Simulation summary

r²SCAN+rVV10 run on tetragonal (P4mm) BaTiO3(001) sandwiched between short-circuited Pt(001) electrodes, 17 cation planes thick, ending in BaO, at -1% biaxial strain, fcc Pt strained to fit the film, abrupt single-domain model, at the interface that the polarization points toward (remark: not checked against measurements) finished: interplanar distance from the film's interfacial cation layer to the nearest electrode plane = 3.13 Å, electrode rumpling (first atomic layer) = 0.02 Å, Bader charge per unit area of the electrode half nearer the interface = -1.97 e/nm², avg. Bader charge, outermost film O = -1.23 e, furthest extent of the film's oxygen beyond its last cation layer towards the electrode = -0.23 Å
r²SCAN+rVV10 run on P4mm PbZr0.5Ti0.5O3(001) slab between two NiO2-terminated LaNiO3(001) electrodes held at the same potential, 17 cation planes thick, ending in PbO, ordered alloy, cubic perovskite LaNiO3 strained to fit the film, abrupt single-domain model, at the interface that the polarization points toward (remark: not checked against measurements; the electrode is strained by up to 5.1%) finished: interplanar distance from the film's interfacial cation layer to the nearest electrode plane = 1.57 Å, electrode rumpling (first atomic layer) = 0.04 Å, Bader charge per unit area of the electrode half nearer the interface = -2.68 e/nm², avg. Bader charge, outermost film O = -1.19 e, furthest extent of the film's oxygen beyond its last cation layer towards the electrode = -0.33 Å
r²SCAN+rVV10 run on wurtzite Al0.67Sc0.33N(0001) capacitor with short-circuited Pt(111) electrodes, 10 cation planes thick, ordered alloy with zigzag chains of the rarer cation, fcc Pt strained to fit the film, abrupt single-domain model, at the interface that the polarization points toward (remark: not checked against measurements) finished: interplanar distance from the film's interfacial cation layer to the nearest electrode plane = 2.42 Å, electrode rumpling (first atomic layer) = 0.07 Å, Bader charge per unit area of the electrode half nearer the interface = -5.28 e/nm², avg. Bader charge, outermost film N = -2.18 e, furthest extent of the film's nitrogen beyond its last cation layer towards the electrode = -0.46 Å
r²SCAN+rVV10 run on a shorted capacitor of polar (Pca21) Hf0.5Zr0.5O2 (111) between Ti(0001) electrodes, 6 cation planes thick, ordered alloy, hcp Ti strained to fit the film, abrupt single-domain model, polarization counted from cubic fluorite, at the interface that the polarization points toward (remark: not checked against measurements; the electrode is strained by up to 7.9%; an electrode reconstructed) finished: interplanar distance from the film's interfacial cation layer to the nearest electrode plane = 2.70 Å, electrode rumpling (first atomic layer) = 1.62 Å, Bader charge per unit area of the electrode half nearer the interface = 4.30 e/nm², avg. Bader charge, outermost film O = -1.40 e, furthest extent of the film's oxygen beyond its last cation layer towards the electrode = 1.52 Å
r²SCAN+rVV10 run on capacitor at V = 0 (film: wurtzite Al0.67Sc0.33N (0001), both electrodes: TiN (111) with Ti termination), 8 cation planes thick, ordered alloy with zigzag chains of the rarer cation, at +2% biaxial strain, rock-salt TiN strained to fit the film, abrupt single-domain model, at the interface that the polarization points away from (remark: not checked against measurements) finished: interplanar distance from the film's interfacial cation layer to the nearest electrode plane = 2.42 Å, electrode rumpling (first atomic layer) = 0.10 Å, Bader charge per unit area of the electrode half nearer the interface = 5.59 e/nm², avg. Bader charge, outermost film N = -2.18 e, furthest extent of the film's nitrogen beyond its last cation layer towards the electrode = 0.82 Å
r²SCAN+rVV10 run on ferroelectric o-phase (Pca21) Hf0.5Zr0.5O2 (001) layer between two grounded Mo (110) contacts, 8 cation planes thick, ordered alloy, bcc Mo strained to fit the film, abrupt single-domain model, polarization counted from cubic fluorite, with 1 O added for each outermost cation at its top interface, polarized away from the top interface, at the interface that the polarization points toward (remark: not checked against measurements; the film reconstructed here) finished: interplanar distance from the film's interfacial cation layer to the nearest electrode plane = 2.58 Å, electrode rumpling (first atomic layer) = 0.28 Å, Bader charge per unit area of the electrode half nearer the interface = 0.42 e/nm², avg. Bader charge, outermost film O = -1.26 e, furthest extent of the film's oxygen beyond its last cation layer towards the electrode = 1.12 Å
r²SCAN+rVV10 run on a shorted capacitor of polar (Pca21) Hf0.5Zr0.5O2 (001) between Si-ended CoSi2(001) electrodes, 4 cation planes thick, ordered alloy, fluorite-type CoSi2 strained to fit the film, abrupt single-domain model, polarization counted from cubic fluorite, at the interface that the polarization points away from (remark: not checked against measurements; the electrode is strained by up to 5.1%) finished: interplanar distance from the film's interfacial cation layer to the nearest electrode plane = 2.85 Å, electrode rumpling (first atomic layer) = 0.09 Å, Bader charge per unit area of the electrode half nearer the interface = 4.17 e/nm², avg. Bader charge, outermost film O = -1.50 e, furthest extent of the film's oxygen beyond its last cation layer towards the electrode = 1.22 Å
r²SCAN+rVV10 run on ferroelectric o-phase (Pca21) Hf0.5Zr0.5O2 (111) layer between two grounded Ru (0001) contacts, 6 cation planes thick, ordered alloy, hcp Ru strained to fit the film, abrupt single-domain model, polarization counted from cubic fluorite, with Y in place of all the outermost cations and 1/2 O removed for each outermost cation at its top interface, polarized away from the top interface, at the interface that the polarization points away from (remark: not checked against measurements; the film reconstructed here) finished: interplanar distance from the film's interfacial cation layer to the nearest electrode plane = 2.92 Å, electrode rumpling (first atomic layer) = 0.24 Å, Bader charge per unit area of the electrode half nearer the interface = 0.38 e/nm², avg. Bader charge, outermost film O = -1.24 e, furthest extent of the film's oxygen beyond its last cation layer towards the electrode = 1.36 Å
r²SCAN+rVV10 run on zero-bias junction of FE Hf0.5Zr0.5O2(111) (Pca2_1) with W-terminated WN(0001) on both sides, 6 cation planes thick, ordered alloy, NiAs-type WN strained to fit the film, abrupt single-domain model, polarization counted from cubic fluorite, at the interface that the polarization points away from (remark: not checked against measurements) finished: interplanar distance from the film's interfacial cation layer to the nearest electrode plane = 2.86 Å, electrode rumpling (first atomic layer) = 0.24 Å, Bader charge per unit area of the electrode half nearer the interface = 2.40 e/nm², avg. Bader charge, outermost film O = -1.27 e, furthest extent of the film's oxygen beyond its last cation layer towards the electrode = 1.21 Å
r²SCAN+rVV10 run on ferroelectric o-phase (Pca21) Hf0.5Zr0.5O2 (001) layer between two grounded W (110) contacts, 8 cation planes thick, ordered alloy, bcc W strained to fit the film, abrupt single-domain model, polarization counted from cubic fluorite, with 1/2 O added and 1/2 H added for each outermost cation at its top interface, polarized toward the top interface, at the interface that the polarization points toward (remark: not checked against measurements) finished: interplanar distance from the film's interfacial cation layer to the nearest electrode plane = 2.77 Å, electrode rumpling (first atomic layer) = 0.37 Å, Bader charge per unit area of the electrode half nearer the interface = 4.78 e/nm², avg. Bader charge, outermost film H = -0.49 e, avg. Bader charge, outermost film O = -1.25 e, furthest extent of the film's hydrogen beyond its last cation layer towards the electrode = 2.00 Å
r²SCAN+rVV10 run on ferroelectric o-phase (Pca21) HfO2 (001) layer between two grounded Au (111) contacts, 8 cation planes thick, fcc Au strained to fit the film, abrupt single-domain model, polarization counted from cubic fluorite, at the interface that the polarization points toward (remark: not checked against measurements; an electrode reconstructed; the film reconstructed here) finished: interplanar distance from the film's interfacial cation layer to the nearest electrode plane = 2.69 Å, electrode rumpling (first atomic layer) = 0.48 Å, Bader charge per unit area of the electrode half nearer the interface = -2.34 e/nm², avg. Bader charge, outermost film O = -1.26 e, furthest extent of the film's oxygen beyond its last cation layer towards the electrode = 0.44 Å
r²SCAN+rVV10 run on tetragonal (P4mm) PbTiO3(001) sandwiched between short-circuited Pt(001) electrodes, 17 cation planes thick, ending in TiO2, fcc Pt strained to fit the film, abrupt single-domain model, with Zr in place of all the outermost cations at its top interface, polarized away from the top interface, at the interface that the polarization points toward (remark: not checked against measurements) finished: interplanar distance from the film's interfacial cation layer to the nearest electrode plane = 2.06 Å, electrode rumpling (first atomic layer) = 0.00 Å, Bader charge per unit area of the electrode half nearer the interface = -2.17 e/nm², avg. Bader charge, outermost film O = -1.19 e, furthest extent of the film's oxygen beyond its last cation layer towards the electrode = -0.43 Å
r²SCAN+rVV10 run on a shorted capacitor of tetragonal (P4mm) PbTiO3 (001) between Rh(001) electrodes, 17 cation planes thick, ending in TiO2, fcc Rh strained to fit the film, abrupt single-domain model, at the interface that the polarization points away from (remark: not checked against measurements) finished: interplanar distance from the film's interfacial cation layer to the nearest electrode plane = 2.28 Å, electrode rumpling (first atomic layer) = 0.00 Å, Bader charge per unit area of the electrode half nearer the interface = 1.79 e/nm², avg. Bader charge, outermost film O = -1.12 e, furthest extent of the film's oxygen beyond its last cation layer towards the electrode = 0.25 Å
r²SCAN+rVV10 run on shorted MIM structure with iridium-terminated IrAl(001) plates and a (001)-oriented P4mm PbTiO3 insulator, 17 cation planes thick, ending in PbO, CsCl-type IrAl strained to fit the film, abrupt single-domain model, at the interface that the polarization points away from (remark: not checked against measurements; the electrode is strained by up to 8.3%) finished: interplanar distance from the film's interfacial cation layer to the nearest electrode plane = 2.62 Å, electrode rumpling (first atomic layer) = 0.22 Å, Bader charge per unit area of the electrode half nearer the interface = 1.19 e/nm², avg. Bader charge, outermost film O = -1.05 e, furthest extent of the film's oxygen beyond its last cation layer towards the electrode = 0.57 Å